DFT results

compound  system  method  remark  hafnium 4f7/2 core-electron binding energy shift (ΔCEBE) from the same level in the substrate [eV]
monoclinic HfO₂(1̄11) fluorinated to 18.3 F atoms/nm²  surface Hf atom (bonded to 3 O, 4 F and H; 2.2 Å below the adsorbate-free surface's top heavy atom) beside intact adsorbed SiH3(NiPr2), adsorption density 0.76 nm⁻²  HSE06 ΔSCF on r2SCAN+rVV10 geometries  its lab check passed, but had no case like this; the surface is metastable, as it has a lower form; a bond of the surface opens; less sure, as electrons probably drifted into a level that the hole pulls down; less sure for a transition metal in a compound  0.67